First-principles data

Compound; Space group; Theory; Mean distance from the Mn site to its 4 nearest neighbours [Å]
Cu2MnGeS2Te2; C2; DFT (r2SCAN); 2.584
Ag2MnSiSSe3; Cm; DFT (PBEsol); 2.487
Mn3Mg3Se2Te4; Cm; DFT (PBEsol); 2.623